Within r2SCAN+rVV10//rev-vdW-DF2, the reaction CCCCC* → CCCC* + C* on Co/Si-terminated CoSi(100) (remark: not checked against measurements; the surface itself rearranges; the slab's lower magnetic state isn't used) is found to have a ΔE<sub>rxn</sub> (species adsorbed separately) of 0.90 eV. Within r2SCAN ΔSCF on r2SCAN+rVV10 geometries, an F atom (in a molecule with no bond to the surface; bonded to Cl; 0.4 Å above the adsorbate-free surface's top heavy atom) of intact adsorbed ClF3 on bare amorphous InGaZnO4 (coverage 0.86 per nm²) (remark: not checked against measurements; one small patch, and a learned potential made the glass; partly dissociated, with a bond stretched by over 18%; at best metastable, as a reacted form is lower) is found to have an initial-state part of the F 1s shift (relative to F bonded to Cl in gaseous ClF3, 1.71 Å from its heavy neighbour) of 1.18 eV. B2 adsorbed on Si-terminated CoSi2(111) was studied in rev-vdW-DF2, where its d(B_ads–Si_surf), shortest equals 1.92 angstrom, its d(B_ads–Co_surf), shortest equals 1.99 angstrom and its B-B bond length of the adsorbed species equals 1.61 angstrom. t-ZrO<sub>2</sub> (space group P42/nmc) co-doped with 6.25% Gd and 6.25% Sc on cation sites plus 3.12% compensating V_O per O site (cell and ions relaxed to zero stress, single Zr<sub>28</sub>Gd<sub>2</sub>Sc<sub>2</sub>O<sub>62</sub> SQS cell) was studied in r2SCAN+rVV10, where its average Bader charge of Gd equals 2.22 e, its average Bader charge of Zr equals 2.69 e, its average Bader charge of Sc equals 2.13 e and its average Bader charge of O equals -1.36 e. Within rev-vdW-DF2, a 2-atom Ru cluster adsorbed on H-passivated Si(100)-2×1, one H bonded to every dimer atom (most stable structure found, including reactions with the surface) (remark: the same calculation in r2SCAN+rVV10 missed its lab check; an atom lies within the surface; it reacts with the surface, and a lower structure may well be missing) is found to have a binding energy per atom relative to isolated adatoms (positive = bound) of 0.60 eV, an energy per atom relative to the bulk metal of 1.81 eV and an E<sub>b</sub>/n relative to isolated gas-phase atoms (positive = bound) of 5.35 eV. a single N-for-Si substitution 2.1 Å under the terminating Sc plane of ScSi(010) (axes c < a < b) was studied in rev-vdW-DF2 (remark: run without spin, though it may be magnetic), where its vertical offset of N above the highest atoms of the clean substrate equals -2.82 angstrom, its shift of N from its lattice site equals 0.74 angstrom, its shortest N–Sc distance equals 2.06 angstrom, its partial charge on N from Bader analysis equals -1.73 e and its Δr<sub>max</sub> (host atoms) equals 0.37 angstrom. Within harmonic transition-state theory on rev-vdW-DF2, SiF<sub>2</sub>N(CH<sub>3</sub>)<sub>2</sub>(a) → SiFN(CH<sub>3</sub>)<sub>2</sub>(a) + F(a) on the Si-terminated (112) face of the tetragonal polymorph of MoSi<sub>2</sub> (remark: this method missed its lab check on barriers) is found to have a log10 of the forward rate coefficient in s⁻¹ at 200 °C of 5.5, a log10 of the forward rate coefficient in s⁻¹ at 300 °C of 6.8 and a log10 of the forward rate coefficient in s⁻¹ at 400 °C of 7.8. interstitial Cu in a-SiOₓ with stoichiometry parameter x = 1.75 (lowest-energy site per supercell, averaged over supercells) was studied in HSE06 on r2SCAN geometries (remark: not checked against measurements; the glass is a bond-switching model), where its E(0/1+) - E<sub>VBM</sub> equals 3.60 eV and its E(1-/0) - E<sub>VBM</sub> equals 3.79 eV. the gas-phase ligand exchange HfCl4 + BH3 → HfHCl3 + BH2Cl was studied in PW6B95-D3(BJ)//ωB97X-D3(BJ) (remark: not checked against measurements), where its 298 K reaction enthalpy equals 98.0 kJ mol⁻¹. oxygen-deficient Al-doped rutile TiO<sub>2</sub> (2 Ti-site Al and 1 O vacancy in 16 f.u.) (film orientation: (001), biaxial strain: +2%, space group: Cm, configuration: lowest in energy found) was studied in r2SCAN+rVV10 (remark: not checked against measurements; the rutile cell can't hold a distortion that may lower it), where its strain energy with respect to the stress-free structure equals 24.9 meV per formula unit and its mean in-plane stress σ<sub>∥</sub> (tension positive) equals 6.1 GPa. N on Ge's site in diamond-cubic Ge (Fd-3m) (in its lowest form at each charge) was studied in r²SCAN, where its diagonal component of the isotropic elastic dipole tensor, P<sub>11</sub> = P<sub>22</sub> = P<sub>33</sub> (charge state +1, E<sub>F</sub> at VBM, positive for lattice expansion) equals -10.5 eV. Within transition-state theory on optB88-vdW//r2SCAN+rVV10, aniline adsorbed on amorphous Si2N2O with 1.7 NH2, 3.4 OH and 3.4 NH per nm² (1.18 nm² cell) (remark: not checked against measurements; one patch of a glass that a learned potential made; the slab has a lower form) is found to have an E<sub>a</sub>(molecular desorption, 250 °C) in the Arrhenius rate law of 0.81 eV, a log10 k<sub>des</sub> (k<sub>des</sub> in s⁻¹) for desorption of the intact molecule at 150 °C of 7.5, a log10 k<sub>des</sub> (k<sub>des</sub> in s⁻¹) for desorption of the intact molecule at 250 °C of 9.4, a log10 k<sub>des</sub> (k<sub>des</sub> in s⁻¹) for desorption of the intact molecule at 350 °C of 10.6 and a log10 k<sub>des</sub> (k<sub>des</sub> in s⁻¹) for desorption of the intact molecule at 450 °C of 11.5.